First-principles data

crystal  space group  method  magnetic moment [Bohr magnetons per atom]
Au2LiBr4  P-42m, #111  rev-vdW-DF2  0.0
Y2C3O9  C2, #5  r2SCAN  0.0